Computed values

r2SCAN meta-GGA gives the Fe₃Rh₄ (401̄) surface in C2/m a work function φ of 4.79 eV.